DFT results

At the r2SCAN+SOC level, In2AlP2Sb (space group Imm2) shows a calculated smallest valence-to-conduction band gap at the same k-point of 0.698 eV.
At the GGA-PBEsol level, Cd₃F₂Br₂Cl₂ (space group Fmmm) (+2% uniaxial strain along [010], other dimensions held) shows a strain energy per atom of 1.652 meV/atom and a uniaxial tensile stress (negative in compression) of 0.907 GPa.
At the PET-OMat-S (machine-learned potential) level, intermetallic WTiAl₁₀ (space group P312) shows a volume of 15.8 Å3/atom.
According to GGA-PBE, L12 Pt3Ga (space group Pm-3m) (remark: doubtful) has an electronic DOS in a window of about ±0.2 eV centered on the Fermi energy of 0.633 states/eV per atom.
At the GGA-PBEsol level, Nb4C3Si (space group P63/mmc) (+3.6% shear strain between [0001] and [1-100]) shows an electronic DOS in a window of about ±0.4 eV centered on the Fermi energy of 0.436 states/eV per atom, a strain energy per atom of 10.30 meV/atom and a shearing stress of 7.373 GPa.
According to GW (G₀W₀@PBE), lanthanum yttrium oxide (LaYO₃) (space group P3m1) has a calculated smallest valence-to-conduction band gap at the same k-point of 6.028 eV.
According to MEAM (force field), intermetallic Fe₃Co₂Ni (space group P4/mmm) (-2.4% biaxial strain in the (001) plane) has a strain energy per atom of 2.963 meV/atom and an average in-plane stress (tensile positive) of -1.408 GPa.
According to HSE, beta-Si₃N₄ (space group P6₃/m) (-2.4% biaxial strain in the (0001) plane) has a calculated E_gap of 5.31 eV. Experiment gives unstrained Si3N4 (amorphous) a band gap of 5.0 eV (298 K).
At the PET-OMat-S (machine-learned potential) level, sodium bismuth oxide (Na₃BiO₄) (space group Cmmm) (-2.4% biaxial strain in the (001) plane, other dimensions held) (remark: without LO-TO splitting) shows a highest phonon wavenumber at q = 0 (without LO–TO splitting) of 546 cm⁻¹.
According to GGA-PBE, strontium tin oxide (Sr₃Sn₂O₇) (space group I4/mmm) has an average electron effective mass of 0.32 mₑ.
According to GGA-PBE, hafnium vanadium titanium oxide (HfVTi₂O₈) (space group P422) has a calculated E_gap of 0.00 eV.
At the PBEsol+U level, a sheet of PbTiO3 (remark: doubtful) shows an average electron effective mass of 1.70 mₑ.